Calculations on a surface O atom (bonded to Ti; accepting an H bond from N, accepting an H bond from O; 0.2 Å below the adsorbate-free surface's top heavy atom) beside reacted NEt3 (turned into C6H16N (with H from the slab, with no bond to the surface)) on hydroxylated anatase TiO2(001), with 4.7 terminal OH per nm² (coverage 0.78 per nm²) with r2SCAN+rVV10 (remark: the real surface's full reconstruction is left out; other products may be lower) yield an interatomic distance between bonded O and Ti atoms of 1.72 Å, an accepted H-bond length (H···acceptor, O donor) of 1.49 Å and an accepted H-bond length (H···acceptor, N donor) of 1.54 Å.